Calculated properties

With rSCAN, we obtain for SrPtAl [#189] (using the CaPtAl cell parameters) a density of states within about 0.2 eV of the Fermi level of 0.454 states/eV per atom. Calculations on BAl3Sb4 [#160] (under 0.5 GPa) with LDA yield a density of states within about 0.2 eV of the Fermi level of 0.034 states/eV per atom. Calculations on Fe3Co4Ge [#123] with LDA (VWN) yield a density of states within about 0.2 eV of the Fermi level of 0.910 states/eV per atom, a spin polarisation near the Fermi level of -58.01 % and a largest spin moment on one atom of 2.775 μB. With HSE06, we obtain for L12 PtPd3 ((001) plane strained biaxially by -3%) a density of states within about 0.2 eV of the Fermi level of 1.231 states/eV per atom, an energy relative to the unstrained cell of 7.909 meV/atom and a mean in-plane stress, positive in tension of -4.439 GPa.